1. BeO (F-43m): TDDFT on the F centre (PBE0, in an embedded cluster) mean F-band absorption energy E_abs from time-dependent DFT 5.81 eV, lowest F-center absorption energy (TDDFT) 5.808 eV, splitting of the F-center band components at the TD-DFT level 0.00 eV
2. Mg4Al6O12S (I-43m): TDDFT on the F centre (PBE0, in an embedded cluster) mean F-band absorption energy E_abs from time-dependent DFT 3.29 eV, lowest F-center absorption energy (TDDFT) 3.289 eV, splitting of the F-center band components at the TD-DFT level 0.00 eV
3. Sr2TeS (R-3m, rhombohedral): TDDFT on the F centre (PBE0, in an embedded cluster) mean F-band absorption energy E_abs from time-dependent DFT 2.15 eV, lowest F-center absorption energy (TDDFT) 1.78 eV, splitting of the F-center band components at the TD-DFT level 0.55 eV
4. K4MgBr6 (R-3c, rhombohedral): TDDFT on the F centre (PBE0, in an embedded cluster) mean F-band absorption energy E_abs from time-dependent DFT 2.61 eV, lowest F-center absorption energy (TDDFT) 2.285 eV, splitting of the F-center band components at the TD-DFT level 0.59 eV
5. Na2LiCl3 (P-3m1, trigonal): TDDFT on the F centre (PBE0, in an embedded cluster) mean F-band absorption energy E_abs from time-dependent DFT 3.19 eV, lowest F-center absorption energy (TDDFT) 3.04 eV, splitting of the F-center band components at the TD-DFT level 0.23 eV
6. matlockite-type BaIF (P4/nmm, tetragonal): TDDFT on the F centre (PBE0, in an embedded cluster) mean F-band absorption energy E_abs from time-dependent DFT 2.28 eV, lowest F-center absorption energy (TDDFT) 2.26 eV, splitting of the F-center band components at the TD-DFT level 0.07 eV
7. rorisite (CaClF) (P4/nmm): TDDFT on the F centre (PBE0, in an embedded cluster) mean F-band absorption energy E_abs from time-dependent DFT 2.98 eV, lowest F-center absorption energy (TDDFT) 2.81 eV, splitting of the F-center band components at the TD-DFT level 0.53 eV
8. Rb2K2OI2 (I4/mmm): TDDFT on the F centre (PBE0, in an embedded cluster) mean F-band absorption energy E_abs from time-dependent DFT 1.99 eV, lowest F-center absorption energy (TDDFT) 1.949 eV, splitting of the F-center band components at the TD-DFT level 0.13 eV